ωB97X-D3(BJ) gives the gas-phase addition MoOF4 + SiH4 → MoH(SiH3O)F4 a Mo Hirshfeld charge (product) of 1.02 e and a Si Hirshfeld charge (product) of 0.39 e.

ωB97X-D3(BJ) gives the gas-phase reaction MoO2Br2 + Si(OOH)(OSiH3)3 → MoO(OOSi(OSiH3)3)(OH)Br2 (second reactant: a molecular model of a hydroperoxide; surface modeled: silica) (remark: the new group bends back onto the metal, which a surface may not allow) a Mo Hirshfeld charge (product) of 0.85 e.

ωB97X-D3(BJ) gives the gas-phase reaction MoO2Br2 + Si(OH)(NH2)3 → MoO(OSi(NH2)3)(OH)Br2 (second reactant: a molecular model of a silanol on nitride; surface modeled: silicon nitride) (remark: the new group bends back onto the metal, which a surface may not allow) a Mo Hirshfeld charge (product) of 0.87 e.

ωB97X-D3(BJ) gives the gas-phase reaction MoCp2 + Si(NH2)4 → MoH(NHSi(NH2)3)Cp2 (second reactant: a molecular model of an amino group; surface modeled: silicon nitride) a Mo Hirshfeld charge (product) of 0.49 e.